DFT results

interstitial oxygen near the interface between amorphous Hf0.5Zr0.5O2 and the underlying amorphous SiO2, amorphous Hf0.5Zr0.5O2 layer, 5.8 Å away from interface 2, bonded to 2 oxygen when the charge is +2, and to 1 hafnium and 2 zirconium when it is -2 by TASK (remark: one site in one model; a metastable level in HSE06; the glass itself may hold the carrier; its depth differs with its charge; the same calculation in HSE06 missed its lab check) → Fermi level above the amorphous Hf0.5Zr0.5O2 VBM at which charge states +2 and +1 have equal formation energy 0.32 eV, Fermi level above the amorphous Hf0.5Zr0.5O2 VBM at which charge states +1 and 0 have equal formation energy 0.81 eV